Simulation summary

Compound, Space group, System, Functional, Remark, Result
Ag2 O8 Sr5, I4/mmm, -, HSE, -, calculated E_gap 2.3 eV
NdTa3O9, P21/m, -, r²SCAN, 4f moments left out, magnetization M 0.0 μB per atom
Ga8 Rh3 Y3, Immm, (123) slab, r²SCAN, -, E_surf 1.3 J/m^2
Ir1 Mg2 Sn1, P6_3/mmc, -, GGA-PBEsol, -, mass density 7.86 g/cm^3; energy relative to competing phases -89 meV per atom; DOS at E_F 0.38 per eV per atom
Ta2Mo, I4/mmm, (105) surface, r2SCAN+rVV10, -, electron work function 4.4 eV
Cl6 Mg1, P-1, (02-1) slab, r2SCAN+rVV10, -, E_surf 0.2 J/m^2
Ge1 Ru2 V1, Fm-3m, (331) slab, r2SCAN+rVV10, -, E_surf 2.4 J/m^2
Ba1 F6 Zr1, Cmme, -, r²SCAN, -, elastic shear modulus 27 GPa; elastic modulus 71 GPa